Relaxed structures from a DFT study of these cases:
- an O vacancy with added 2 H near the interface of amorphous Al2O3 on amorphous SiO2
- an O vacancy near the interface of amorphous Al2O3 on amorphous SiO2

They can include metastable forms and reference structures, such as a clean host or a free molecule. Learned potentials proposed many of the starting structures, and made any amorphous part.

A periodic cell (Al52O147Si35, charge +2), relaxed in r2SCAN:
234
Lattice="11 0 0 0 11 0 0 0 24.3453" pbc="T T T"
Al 2.49 2.773 0.043
Al 5.474 1.04 0.069
O 0.916 1.988 0.238
O 3.948 8.967 0.185
Si 7.083 7.46 0.309
Si 8.795 5.167 0.441
O 3.115 6.023 0.37
O 4.063 2.022 0.508
Al 5.927 4.862 0.64
O 2.111 10.574 0.614
Al 0.429 0.378 0.9
Al 10.545 2.918 0.874
Al 9.921 7.687 1.079
O 7.573 4.387 1.227
O 6.041 6.631 1.305
O 8.156 8.297 1.256
O 9.724 1.457 1.386
Al 3.675 10.317 1.443
O 1.849 8.073 1.487
O 5.251 0.095 1.638
O 2.51 3.471 1.694
O 9.481 6.031 1.687
Al 2.554 6.503 1.916
O 5.344 4.021 2.043
Al 4.073 2.873 2.189
O 10.923 3.746 2.409
O 10.575 8.396 2.477
O 0.506 10.847 2.636
Al 8.567 1.24 2.679
Al 1.263 9.203 2.764
O 7.612 10.759 2.841
Al 7.81 9.039 2.893
O 7.058 2.167 3.02
Al 6.99 3.986 3.025
O 3.052 9.912 3.037
Al 1.559 3.77 3.148
Al 9.994 5.058 3.085
Al 5.558 6.738 3.063
Al 5.916 0.742 3.215
O 1.567 5.657 3.167
O 3.818 6.708 3.206
O 4.352 1.785 3.56
O 6.469 8.125 3.646
O 8.587 4.298 3.812
O 1.467 2.116 4.026
O 6.176 5.36 3.985
Al 0.273 0.841 4.06
O 9.579 1.399 4.134
O 3.033 3.978 4.188
Al 10.401 7.821 4.23
O 8.796 8.49 4.239
O 1.047 8.484 4.362
O 10.208 6.098 4.46
Al 2.923 5.747 4.554
Al 3.747 10.255 4.606
O 5.495 10.592 4.555
Al 3.079 2.305 4.922
Al 7.436 8.029 5.379
Al 9.065 5.08 5.55
O 0.293 10.798 5.546
O 2.968 0.538 5.553
O 3.308 8.85 5.603
Al 9.336 2.288 5.657
O 10.643 3.48 5.735
O 4.167 5.641 5.814
Al 6.014 5.751 5.767
O 7.797 6.318 5.805
Al 1.51 8.381 6.034
O 6.694 1.467 6.105
Al 6.495 10.795 6.058
O 1.789 6.634 6.185
O 7.914 9.689 6.192
O 8.278 3.563 6.292
O 5.846 7.551 6.259
O 10.478 8.346 6.423
Al 9.712 10.175 6.53
Al 1.651 0.161 6.642
O 3.155 2.979 6.605
Al 4.505 8.503 6.795
O 9.503 1.002 6.853
O 5.879 4.335 6.91
Al 6.876 2.882 7.04
O 9.961 5.563 7.136
Al 4.111 4.418 7.166
O 5.383 9.99 7.167
Al 10.723 3.997 7.397
O 1.705 9.569 7.485
Al 10.064 7.182 7.747
O 1.244 1.367 7.828
Al 1.817 5.991 7.812
O 1.35 4.317 7.987
Al 2.377 2.823 8.343
O 3.488 5.916 8.332
O 10.053 10.221 8.345
Al 10.511 1.078 8.412
O 3.851 8.429 8.506
O 10.083 2.844 8.608
O 6.765 2.603 8.785
O 4.061 3.489 8.79
O 0.572 6.875 8.818
O 8.674 7.763 8.764
Al 5.791 9.908 8.864
Al 2.406 9.355 9.093
O 7.364 10.643 9.068
Al 4.624 6.877 9.307
Al 8.749 9.548 9.333
O 5.958 5.65 9.431
O 5.035 0.365 9.529
Al 5.615 3.817 9.515
O 8.496 4.945 9.548
Al 7.64 6.41 9.595
O 6.015 8.29 9.674
Al 9.096 3.401 9.942
Al 6.683 1.192 10.039
O 1.73 2.684 10.043
O 2.495 10.817 10.046
O 10.879 0.808 10.332
O 2.027 8.173 10.503
O 8.458 1.723 10.563
Al 0.633 7.011 10.613
Al 1.605 1.155 10.932
Al 4.204 0.028 11.037
O 5.88 2.893 11.035
O 8.982 10.095 10.982
O 4.338 6.967 11.13
Si 9.5 0.576 11.219
O 10.186 7.674 11.187
O 10.291 3.948 11.253
O 7.599 7.114 11.28
Al 1.312 3.767 11.421
Al 5.94 7.967 11.456
O 4.174 9.347 11.567
O 6.033 0.305 11.706
Si 3.226 8.071 11.662
O 3.012 3.952 11.84
O 1.173 5.759 11.857
O 3.13 0.978 12.086
O 7.826 4.059 12.226
Si 8.99 7.333 12.202
O 0.924 2.247 12.447
Si 6.408 3.34 12.522
Si 9.365 4.388 12.581
O 9.732 0.94 12.766
O 9.377 5.939 12.923
O 2.478 7.688 13.019
O 6.082 8.383 13.084
O 5.286 4.306 13.181
Si 6.252 0.525 13.328
Si 3.668 4.046 13.281
O 8.702 8.425 13.327
Si 1.752 6.27 13.408
Si 10.681 2.026 13.516
O 6.736 2.068 13.458
Si 3.375 1.107 13.729
O 9.965 3.467 13.749
O 4.786 0.379 13.999
O 2.856 5.265 14.013
Si 7.29 8.871 14.017
O 3.433 2.67 14.131
O 7.261 10.506 14.05
O 0.561 6.498 14.444
O 2.237 0.25 14.461
O 0.057 1.508 14.966
O 7.185 8.151 15.428
Si 1.167 0.547 15.648
Si 0.011 6.483 15.999
O 9.778 5.453 16.227
O 0.499 10.209 16.179
O 10.448 7.938 16.413
O 1.915 1.304 16.822
O 1.26 6.064 16.909
Si 6.928 7.945 17.005
O 5.471 7.304 17.261
Si 10.797 9.258 17.28
O 7.885 6.757 17.534
O 8.244 1.189 17.589
Si 8.891 5.5 17.608
O 7.087 9.46 17.61
O 1.606 3.64 17.794
O 8.218 4.013 17.783
O 3.171 8.13 17.91
O 3.524 5.532 18.028
O 9.537 9.971 17.968
Si 1.939 5.187 18.082
Si 1.878 2.118 18.201
Si 4.256 6.973 18.248
Si 8.088 10.635 18.176
Si 8.083 2.559 18.518
O 0.749 8.886 18.516
O 9.866 5.925 18.826
O 3.319 1.967 18.92
Si 2.274 8.906 19
O 2.801 10.412 19.121
O 0.791 1.449 19.233
O 6.609 2.333 19.186
O 1.302 5.499 19.544
O 9.179 2.544 19.734
O 7.534 10.909 19.69
O 4.694 7.043 19.822
Si 3.432 0.673 19.895
Si 10.812 5.785 20.128
O 4.968 0.37 20.152
Si 6.431 1.028 20.152
O 2.421 8.126 20.401
Si 0.869 1.183 20.856
O 10.076 4.685 21.038
Si 9.749 3.135 21.14
O 10.94 7 21.15
Si 3.729 7.455 21.067
O 2.463 0.977 21.192
O 0.168 2.459 21.546
O 0.048 10.937 21.468
O 6.623 1.5 21.661
O 4.455 8.626 21.927
O 3.378 6.234 22.046
O 9.706 8.911 22.235
O 8.67 2.902 22.323
Si 10.901 7.831 22.51
Si 10.026 10.431 22.638
O 8.694 0.319 22.729
Si 7.77 1.637 22.766
O 1.362 8.452 22.842
O 2.646 3.94 23.163
Si 3.543 5.264 23.334
Si 5.01 9.248 23.273
O 5.17 10.817 23.251
O 5.122 4.878 23.51
O 6.379 8.461 23.671
O 7.9 6.25 23.926
O 10.47 7.12 23.915
O 10.631 10.316 24.145
O 6.999 1.816 24.18
O 9.863 4.157 24.24
Al 2.13 8.89 24.272

A periodic cell (Al52O147Si35), relaxed in r2SCAN:
234
Lattice="11 0 0 0 11 0 0 0 24.3453" pbc="T T T"
Al 5.465 1.034 0.104
Al 2.497 2.796 0.063
O 3.972 8.94 0.241
O 0.934 1.997 0.259
O 3.069 6.056 0.346
Si 7.086 7.448 0.343
O 4.073 2.05 0.504
Si 8.819 5.164 0.467
O 2.149 10.572 0.619
Al 5.947 4.862 0.655
Al 0.468 0.376 0.903
Al 10.533 2.901 0.881
O 7.591 4.378 1.224
Al 9.913 7.7 1.161
O 6.026 6.619 1.315
O 8.139 8.291 1.295
O 9.71 1.435 1.361
O 1.818 8.061 1.506
Al 3.683 10.293 1.492
O 5.232 0.118 1.673
O 2.532 3.498 1.712
O 9.527 6.022 1.696
Al 2.491 6.462 1.925
O 5.36 4.028 2.049
Al 4.093 2.884 2.189
O 10.911 3.697 2.41
O 10.562 8.419 2.549
O 0.524 10.838 2.626
Al 8.56 1.232 2.668
Al 1.25 9.176 2.811
O 7.586 10.763 2.837
Al 7.723 9.037 2.921
O 7.066 2.181 3.012
Al 7.036 4.004 3.042
Al 10.103 5.092 3.118
O 1.44 5.626 3.123
Al 5.493 6.71 3.085
O 3.055 9.867 3.062
Al 1.538 3.735 3.162
O 3.745 6.642 3.206
Al 5.913 0.769 3.265
O 4.361 1.829 3.574
O 6.369 8.13 3.634
O 8.636 4.328 3.777
O 1.475 2.077 4.007
O 6.2 5.36 3.974
Al 0.265 0.826 4.057
O 9.575 1.393 4.11
O 8.72 8.453 4.216
O 2.923 3.992 4.256
Al 10.367 7.869 4.361
O 1.07 8.461 4.4
O 10.206 6.133 4.498
Al 3.754 10.184 4.641
O 5.479 10.59 4.56
Al 2.837 5.754 4.652
Al 3.086 2.281 4.932
Al 7.415 8.019 5.416
O 2.942 0.482 5.518
O 0.263 10.792 5.525
Al 9.303 2.299 5.631
Al 9.079 5.07 5.556
O 3.337 8.766 5.614
O 10.588 3.523 5.664
O 4.206 5.602 5.751
Al 6.03 5.735 5.773
O 7.803 6.308 5.801
O 6.69 1.463 6.035
Al 1.56 8.301 6.067
Al 6.469 10.79 6.089
O 8.228 3.557 6.239
O 1.817 6.549 6.168
O 7.893 9.697 6.166
O 5.851 7.529 6.287
O 10.396 8.346 6.301
Al 9.682 10.198 6.5
Al 1.638 0.11 6.628
O 3.316 2.876 6.602
O 9.485 1.019 6.823
O 5.891 4.349 6.921
Al 4.493 8.448 6.856
Al 6.838 2.865 7.022
O 9.98 5.561 7.147
Al 4.119 4.443 7.159
O 5.356 9.96 7.157
Al 10.784 4.004 7.34
O 1.709 9.535 7.462
O 1.466 4.259 7.741
Al 10.071 7.218 7.694
O 1.247 1.355 7.768
Al 1.821 5.974 7.947
O 3.576 6.019 8.195
Al 2.428 2.775 8.288
O 10.018 10.203 8.281
Al 10.513 1.09 8.39
O 10.126 2.867 8.536
O 0.628 7.18 8.595
O 3.868 8.505 8.584
O 6.619 2.516 8.727
O 8.637 7.727 8.69
O 4.036 3.584 8.803
Al 5.691 9.839 8.888
O 7.288 10.575 9.016
Al 2.291 9.296 9.159
Al 4.615 6.883 9.344
Al 8.704 9.512 9.263
O 8.351 4.801 9.402
O 4.963 0.328 9.504
Al 5.622 3.819 9.529
O 5.933 5.648 9.454
Al 7.652 6.338 9.541
O 6.029 8.235 9.697
Al 9.125 3.371 9.902
Al 6.631 1.142 9.995
O 1.815 2.716 9.993
O 2.393 10.802 10.073
O 10.833 0.857 10.247
O 8.409 1.677 10.413
Al 0.751 6.693 10.488
O 2.023 8.1 10.561
Al 1.766 4.351 10.841
O 9.006 10.052 10.89
Al 1.556 1.254 10.976
O 10.244 7.418 11.045
Al 4.115 10.993 10.999
Si 9.454 0.564 11.122
O 5.912 2.932 11.052
O 4.348 6.952 11.162
O 7.663 6.976 11.247
O 10.133 3.863 11.252
Al 6.014 7.788 11.447
O 6.039 0.28 11.646
O 4.116 9.36 11.603
Si 3.219 8.054 11.718
O 3.172 4.031 11.816
O 3.19 1.037 12.052
O 1.193 5.779 12.124
Si 9.097 7.192 12.138
O 7.793 4.1 12.398
O 0.904 1.885 12.512
Si 6.407 3.328 12.569
Si 9.385 4.301 12.625
O 9.533 0.93 12.677
O 9.451 5.866 12.993
O 2.603 7.683 13.145
O 6.126 8.276 13.053
O 8.761 8.355 13.208
Si 6.245 0.477 13.264
Si 3.676 4.051 13.32
O 5.301 4.265 13.294
O 6.728 2.01 13.45
Si 10.62 1.868 13.46
Si 1.811 6.293 13.544
Si 3.373 1.102 13.688
O 10 3.346 13.773
Si 7.361 8.807 13.921
O 4.786 0.354 13.964
O 7.259 10.434 13.97
O 3.401 2.655 14.125
O 2.896 5.239 14.13
O 2.282 0.237 14.497
O 0.654 6.62 14.613
O 10.88 1.208 14.908
O 7.278 8.124 15.372
Si 1.139 0.499 15.608
Si 0.018 6.566 16.093
O 9.826 5.479 16.306
O 0.683 10.131 16.3
O 10.351 7.986 16.511
O 1.747 1.429 16.753
Si 6.97 7.975 16.937
O 1.233 6.233 17.092
O 5.481 7.408 17.233
Si 10.819 9.28 17.353
O 7.861 6.77 17.548
O 7.173 9.493 17.531
O 8.231 1.249 17.591
Si 8.9 5.545 17.649
O 1.681 3.747 17.762
O 8.219 4.061 17.839
O 3.219 8.276 17.957
O 9.603 10.101 18.013
Si 1.853 2.204 18.133
O 3.525 5.664 18.114
Si 8.111 10.684 18.148
Si 1.949 5.277 18.159
Si 4.292 7.098 18.258
Si 8.067 2.598 18.537
O 0.714 8.829 18.615
O 3.312 1.959 18.798
O 9.844 5.997 18.888
Si 2.245 8.931 19.061
O 0.782 1.622 19.236
O 6.59 2.366 19.203
O 2.664 10.463 19.249
O 1.276 5.446 19.635
O 7.494 10.919 19.649
O 9.145 2.554 19.77
O 4.771 7.152 19.828
Si 3.394 0.75 19.872
O 4.927 0.405 20.113
Si 6.405 1.036 20.133
Si 10.788 5.804 20.182
O 2.439 8.09 20.42
Si 0.873 1.317 20.846
O 9.98 4.73 21.066
Si 3.772 7.466 21.077
O 2.478 1.181 21.173
Si 9.684 3.179 21.173
O 10.962 6.989 21.228
O 0.112 0.015 21.425
O 0.11 2.526 21.593
O 6.601 1.456 21.658
O 3.441 6.212 22.02
O 4.447 8.636 21.974
O 9.771 8.982 22.172
O 8.581 2.954 22.334
Si 10.921 7.884 22.544
Si 10.086 10.499 22.589
O 8.743 0.376 22.67
Si 7.748 1.636 22.758
O 1.401 8.464 22.862
O 2.643 3.952 23.169
Si 3.543 5.274 23.341
Si 5.017 9.235 23.323
O 5.167 10.804 23.291
O 5.117 4.878 23.539
O 6.393 8.449 23.688
O 7.916 6.25 23.955
O 10.445 7.234 23.956
O 10.683 10.379 24.089
O 6.995 1.783 24.181
O 9.88 4.158 24.237
Al 2.151 8.874 24.312

A periodic cell (Al52O147Si35), relaxed in r2SCAN:
234
Lattice="11 0 0 0 11 0 0 0 24.3453" pbc="T T T"
Al 5.385 0.957 0.096
Al 2.517 2.871 0.145
Al 2.42 8.362 0.06
O 2.907 6.279 0.228
Si 7.192 7.393 0.273
O 4.229 8.644 0.298
O 1.076 1.904 0.416
O 4.093 2.113 0.493
Si 8.953 5.117 0.459
Al 6.04 4.79 0.585
O 2.442 10.239 0.613
Al 0.938 0.151 0.789
Al 10.553 2.772 0.902
O 9.466 1.509 1.232
O 7.692 4.319 1.171
O 6.113 6.514 1.18
Al 9.934 7.704 1.284
O 8.177 8.272 1.272
Al 3.913 9.92 1.615
O 5.196 0.13 1.693
O 9.598 5.991 1.704
O 1.911 7.938 1.712
O 2.655 3.68 1.77
Al 2.428 6.259 1.973
O 5.467 4.054 2.056
Al 4.194 2.913 2.157
O 10.943 3.545 2.443
O 0.673 10.765 2.534
Al 8.54 1.253 2.63
O 10.607 8.423 2.683
O 7.55 10.803 2.822
Al 5.45 6.786 2.912
O 5.846 8.47 2.863
Al 7.484 9.056 2.85
Al 7.148 4.071 3.019
Al 1.336 9.096 2.952
O 7.093 2.231 3.13
Al 10.325 5.114 3.087
O 1.242 5.516 3.05
Al 5.941 0.797 3.227
Al 1.551 3.669 3.224
O 3.72 6.41 3.237
O 3.139 9.753 3.182
O 4.417 1.907 3.576
O 8.757 4.355 3.767
Al 0.34 0.765 3.94
O 1.621 1.959 3.885
O 6.345 5.577 3.889
O 9.664 1.366 4.004
O 8.462 8.348 4.114
O 2.86 4.01 4.433
O 10.195 6.21 4.441
Al 10.281 7.942 4.441
O 1.056 8.52 4.629
O 5.545 10.757 4.631
Al 3.899 10.089 4.731
Al 2.98 5.728 4.835
Al 3.133 2.172 4.889
O 2.959 0.388 5.524
Al 9.559 2.348 5.476
O 10.956 3.389 5.519
Al 9.155 5.128 5.468
O 0.218 10.854 5.504
Al 6.227 5.887 5.681
O 3.652 8.621 5.651
O 6.113 7.724 5.845
Al 7.908 8.124 5.8
O 4.337 5.712 6.015
O 7.962 6.298 6.069
Al 1.99 8.272 6.112
O 8.466 3.531 6.154
O 1.927 6.504 6.173
O 7.935 9.943 6.178
Al 6.439 10.854 6.166
O 9.838 8.312 6.286
Al 9.67 10.342 6.529
Al 1.594 0.134 6.613
O 3.446 2.728 6.576
O 6.119 4.27 6.558
O 9.512 1.184 6.781
O 6.512 1.43 6.771
Al 4.442 4.146 6.947
O 10.251 5.499 6.887
Al 4.832 8.14 7.007
Al 7.134 2.969 7.125
Al 0.065 4.008 7.149
O 5.342 9.892 7.193
O 1.736 9.559 7.413
O 1.247 1.476 7.712
O 1.672 4.327 7.765
Al 9.782 6.883 7.852
Al 2.057 6.087 7.99
O 3.298 7.764 8.114
Al 2.562 2.823 8.225
O 9.991 10.453 8.298
Al 10.486 1.304 8.353
O 10.129 3.133 8.447
O 5.732 7.175 8.472
O 8.522 8.118 8.562
O 4.317 3.627 8.669
O 8.601 5.692 8.839
O 0.464 6.797 8.754
Al 5.469 10.467 8.804
O 7.192 3.325 8.914
Al 2.582 9.287 9.055
Al 7.356 6.881 9.18
Al 8.836 4.003 9.33
Al 8.709 9.738 9.292
Al 4.242 6.519 9.375
O 7.117 10.537 9.357
O 4.291 9.51 9.647
O 4.996 0.937 9.652
Al 5.639 3.72 9.842
O 1.961 2.774 9.918
O 2.279 10.868 9.923
O 10.791 1.107 10.209
O 5.746 5.417 10.377
Al 0.633 6.983 10.515
O 1.964 8.19 10.522
Al 6.586 0.988 10.558
Al 1.536 1.248 10.76
O 8.239 1.507 10.793
O 9.244 10.082 10.915
Al 3.95 10.837 10.927
O 9.376 4.138 10.96
O 7.476 7.251 10.968
O 4.252 7.206 11.132
O 10.153 7.603 11.083
Si 9.522 0.626 11.19
O 5.902 2.697 11.292
Al 1.734 3.896 11.266
Al 5.883 6.679 11.677
O 5.749 0 11.824
O 1.081 5.582 11.788
Si 3.076 8.181 11.786
O 3.335 4.019 11.871
O 2.969 1.04 11.977
Si 8.853 7.402 11.972
O 0.885 2.591 12.198
O 3.565 9.6 12.183
Si 8.972 4.462 12.466
O 9.979 0.963 12.708
O 7.434 4.14 12.81
O 9.052 6.028 12.789
Si 6.282 3.049 12.863
O 2.312 7.474 13.021
O 8.446 8.467 13.102
O 6.023 7.408 13.222
Si 10.722 2.264 13.33
Si 5.917 0.205 13.432
Si 1.571 6.099 13.386
O 9.886 3.625 13.492
Si 3.518 3.856 13.456
Si 3.063 0.969 13.616
O 6.701 1.645 13.568
O 5.12 3.839 13.681
Si 7.064 8.398 13.969
O 4.48 0.414 14.115
O 2.936 2.509 14.127
O 2.616 5.071 14.07
O 6.623 9.956 14.128
O 1.892 0.108 14.314
O 0.373 6.348 14.425
O 0.105 1.863 14.841
O 7.326 7.827 15.444
Si 0.941 0.652 15.517
Si 10.915 6.486 15.994
O 0.044 10.466 16.108
O 10.438 7.997 16.318
O 9.679 5.499 16.351
O 1.825 1.228 16.724
O 1.163 6.109 16.941
Si 6.899 7.851 16.993
O 5.41 7.248 17.187
Si 10.678 9.332 17.201
O 7.002 9.422 17.483
O 8.221 1.142 17.634
O 1.606 3.639 17.637
O 7.784 6.725 17.745
Si 8.86 5.525 17.764
O 3.151 8.162 17.843
O 8.269 3.996 17.954
O 3.435 5.556 18.035
Si 1.849 2.113 18.059
Si 1.856 5.174 18.058
O 9.414 9.836 18.055
Si 4.202 6.983 18.201
Si 7.988 10.564 18.156
O 0.761 9.024 18.347
Si 8.08 2.501 18.592
O 3.294 1.96 18.78
O 9.851 6.045 18.938
Si 2.25 8.948 18.917
O 0.755 1.544 19.141
O 2.802 10.433 19.087
O 6.587 2.298 19.221
O 1.22 5.351 19.552
O 7.386 10.803 19.652
Si 3.39 0.724 19.83
O 9.124 2.396 19.846
O 4.653 7.093 19.77
O 4.897 0.433 20.2
Si 6.395 0.987 20.178
Si 10.782 5.735 20.23
O 2.372 8.145 20.323
Si 0.829 1.264 20.758
O 9.891 4.645 21.017
Si 3.676 7.468 21.025
O 2.415 1.064 21.102
Si 9.692 3.084 21.213
O 10.968 0.013 21.282
O 0.062 6.807 21.379
O 0.182 2.523 21.531
O 6.667 1.411 21.681
O 3.356 6.178 21.936
O 4.43 8.55 21.967
O 9.932 8.902 22.197
O 8.687 2.794 22.445
Si 0.063 7.817 22.638
Si 10.122 10.454 22.57
O 8.692 0.185 22.742
Si 7.775 1.509 22.839
O 1.572 8.328 22.923
O 2.528 4.023 23.244
Si 3.457 5.33 23.312
Si 5.111 9.097 23.302
O 5.173 10.674 23.321
O 6.539 8.345 23.527
O 4.998 4.892 23.596
O 8.074 6.201 23.914
O 10.876 10.495 23.981
O 10.583 7.298 24.1
O 6.916 1.719 24.189
O 10.057 4.134 24.259

A periodic cell (Al52H2O147Si35, charge +4), relaxed in r2SCAN:
236
Lattice="11 0 0 0 11 0 0 0 24.3453" pbc="T T T"
Al 5.53 0.984 0.06
O 0.957 1.94 0.173
Si 7.152 7.452 0.227
O 3.977 8.945 0.156
O 3.125 5.981 0.287
Si 8.87 5.183 0.394
O 4.107 1.931 0.534
Al 5.999 4.814 0.58
O 2.126 10.535 0.607
Al 10.615 2.915 0.804
Al 0.448 0.349 0.866
Al 9.983 7.719 0.999
O 7.652 4.379 1.187
O 6.144 6.599 1.24
O 8.212 8.306 1.185
O 9.781 1.462 1.341
Al 3.714 10.306 1.407
O 1.879 8.052 1.479
O 2.538 3.41 1.623
O 5.331 10.995 1.609
O 9.524 6.059 1.657
Al 2.629 6.502 1.823
O 5.411 3.971 1.991
Al 4.098 2.857 2.223
O 10.978 3.76 2.368
O 10.599 8.433 2.421
Al 8.616 1.249 2.621
O 0.564 10.874 2.632
Al 1.318 9.219 2.75
Al 7.921 9.044 2.834
O 7.687 10.757 2.813
O 7.1 2.143 3.041
Al 7.022 3.958 2.978
Al 10 5.046 3.029
O 3.974 6.703 3.041
Al 5.711 6.747 2.97
O 3.094 9.908 3.022
Al 1.623 3.736 3.072
Al 5.98 0.672 3.161
O 1.772 5.591 3.165
O 4.394 1.645 3.517
O 6.58 8.124 3.604
O 8.609 4.302 3.785
Al 0.326 0.88 4.034
O 3.329 3.833 3.959
O 6.176 5.345 3.969
O 9.637 1.45 4.079
O 1.513 2.18 4.073
Al 10.432 7.825 4.12
Al 3.267 5.575 4.246
O 8.867 8.571 4.26
O 10.247 6.111 4.393
O 1.04 8.504 4.362
Al 3.787 10.297 4.581
O 5.559 10.569 4.568
Al 3.178 2.278 4.895
Al 7.459 8.088 5.342
Al 9.085 5.129 5.503
O 0.347 10.855 5.543
O 3.037 0.58 5.582
Al 9.363 2.376 5.563
O 3.28 8.929 5.616
O 10.63 3.583 5.736
Al 6.038 5.798 5.742
O 4.126 5.669 5.762
O 7.806 6.367 5.752
Al 1.457 8.497 6.065
Al 6.467 10.828 6.096
O 8.232 3.591 6.205
O 5.831 7.577 6.234
O 7.908 9.743 6.227
O 6.501 1.491 6.344
O 1.628 6.867 6.537
O 10.45 8.481 6.509
Al 9.723 10.232 6.465
Al 1.691 0.244 6.642
O 3.131 3.079 6.567
O 9.496 1.076 6.757
Al 4.474 8.518 6.779
O 5.866 4.429 6.985
Al 6.884 2.964 7.063
O 9.907 5.62 7.129
Al 4.078 4.501 7.152
O 5.382 9.979 7.201
Al 10.707 4.083 7.398
O 1.7 9.696 7.531
Al 10.104 7.228 7.739
O 1.236 1.462 7.823
Al 1.784 6.06 7.992
O 1.321 4.368 8.055
Al 10.481 1.175 8.309
Al 2.362 2.885 8.309
O 10.01 10.372 8.332
O 3.5 5.928 8.382
O 3.847 8.476 8.547
O 10.006 2.9 8.58
O 4.077 3.495 8.803
O 8.687 7.842 8.787
O 6.976 2.788 8.892
Al 5.726 9.927 8.893
O 0.448 6.84 8.989
Al 2.392 9.407 9.104
Al 8.695 9.612 9.17
O 7.31 10.675 9.175
Al 4.611 6.936 9.336
Al 5.645 3.916 9.473
O 5.952 5.722 9.487
O 5.002 0.417 9.556
O 8.509 5.082 9.558
Al 7.622 6.52 9.609
O 6.002 8.325 9.733
Al 8.849 3.426 9.793
Al 6.624 1.206 10.104
O 1.758 2.77 10.084
O 2.48 10.858 10.089
O 10.895 0.891 10.332
O 1.976 8.218 10.532
O 8.408 1.69 10.62
Al 0.557 7.08 10.717
Al 1.609 1.213 10.932
O 9.106 10.093 10.941
O 5.745 2.919 11.025
Al 4.164 0.05 11.064
Si 9.556 0.69 11.226
H 3.45 3.469 11.172
O 10.164 3.91 11.201
O 4.293 7.005 11.164
O 7.587 7.17 11.324
H 9.697 9.384 11.34
Al 1.056 3.816 11.383
O 10.183 7.851 11.415
Al 5.902 7.986 11.515
O 4.111 9.386 11.634
O 5.994 0.317 11.739
Si 3.171 8.102 11.694
O 2.988 3.993 11.845
O 1.079 5.726 11.878
O 3.126 1.08 12.088
O 7.714 4.085 12.148
Si 8.92 7.324 12.314
O 0.883 2.348 12.473
Si 6.333 3.342 12.509
Si 9.259 4.352 12.531
O 9.797 0.881 12.789
O 9.334 5.897 12.904
O 2.383 7.672 13.019
O 6.029 8.391 13.145
O 5.225 4.315 13.198
Si 6.198 0.536 13.369
Si 3.643 4.048 13.395
Si 1.644 6.278 13.443
O 8.634 8.444 13.4
O 6.677 2.088 13.453
Si 10.656 2.053 13.562
O 9.811 3.425 13.713
Si 3.31 1.096 13.751
O 4.726 0.393 14.025
O 2.753 5.24 13.982
Si 7.216 8.883 14.11
O 7.21 10.523 14.084
O 3.359 2.668 14.16
O 2.128 0.233 14.384
O 0.467 6.478 14.471
O 0.069 1.595 15.012
O 7.151 8.164 15.506
Si 1.117 0.521 15.652
Si 10.962 6.427 16.066
O 0.347 10.222 16.122
O 9.689 5.446 16.241
O 10.481 7.899 16.487
O 1.987 1.175 16.797
O 1.225 5.9 16.883
Si 6.866 7.916 17.087
O 5.409 7.243 17.228
Si 10.761 9.266 17.305
O 8.2 1.141 17.618
O 7.831 6.729 17.599
Si 8.837 5.467 17.654
O 7.007 9.424 17.704
O 1.603 3.493 17.773
O 8.192 3.971 17.815
O 3.064 7.979 17.848
O 3.498 5.413 18.005
O 9.469 9.906 17.988
Si 1.917 5.045 18.076
Si 1.904 1.98 18.199
Si 4.198 6.874 18.215
Si 8.038 10.597 18.238
O 0.773 9.021 18.516
Si 8.068 2.515 18.553
O 9.855 5.887 18.834
O 3.33 1.874 18.942
Si 2.302 8.861 18.959
O 3.007 10.294 19.05
O 0.813 1.242 19.177
O 6.6 2.312 19.23
O 1.269 5.351 19.529
O 9.185 2.48 19.75
O 4.665 6.998 19.772
O 7.541 10.897 19.762
Si 3.48 0.571 19.906
Si 10.798 5.693 20.136
Si 6.455 1.032 20.231
O 5.002 0.369 20.281
O 2.406 8.081 20.364
Si 0.88 1.091 20.822
Si 3.72 7.415 21.032
Si 9.826 3.054 21.134
O 10.008 4.633 21.055
O 0.009 6.913 21.136
O 2.449 0.783 21.169
O 0.331 2.497 21.38
O 10.951 10.985 21.537
O 6.7 1.562 21.714
O 4.447 8.585 21.895
O 3.388 6.172 21.988
O 9.756 8.82 22.217
O 8.916 2.658 22.415
Si 10.974 7.765 22.478
Si 9.989 10.337 22.678
O 8.583 0.097 22.826
Si 7.843 1.528 22.83
O 1.413 8.435 22.804
O 2.743 3.849 23.113
Si 5.031 9.217 23.226
O 5.206 10.787 23.219
Si 3.589 5.205 23.269
O 5.177 4.865 23.465
O 6.405 8.428 23.603
O 7.984 6.248 23.857
O 10.57 7.055 23.893
O 7.065 1.766 24.238
O 9.948 4.183 24.205
Al 2.165 8.864 24.244
O 10.623 10.213 24.187
Al 2.561 2.685 24.335
